DFT results

| Crystal | Case | Functional | Remark | ETS relative to the gas-phase reactant [eV] |
|---|---|---|---|---|
| surface reaction CH₃CH₂OH_ads → CH₃CH₂O_ads + H_ads on Mo(110) with 3.6 × 10¹⁴ cm⁻² of preadsorbed PF₃ | 1.12 nm² cell | rev-vdW-DF2 | this method missed its lab check on clean surfaces' barriers; any barrier to entering the layer is left out | -0.95 |
| the reaction HCOOH* → COOH* + H* on Ir(211) precovered with 1.6 hfac per nm² | 1.82 nm² cell, hfac: hexafluoroacetylacetonate | r2SCAN+rVV10//rev-vdW-DF2 | the same calculation in rev-vdW-DF2 missed its lab check on clean surfaces' barriers; the barrier may be too high, as the path starts above the reactants' lowest state; the path may rise further; any barrier to entering the layer is left out; only an estimate, as no saddle converged | -1.18 |